Formula & Space group & Method & Result \\
\hline
BiTl$_5$ & C2/m & r²SCAN+rVV10 & formation energy -0.02 eV atom⁻¹ \\
Cd$_3$SeTe$_2$ & Imm2 & r²SCAN+rVV10 & crystallographic density D$_x$ 5.73 g/cm^3; energy relative to competing phases 8 meV atom⁻¹; atomization energy per atom 2.53 eV atom⁻¹ \\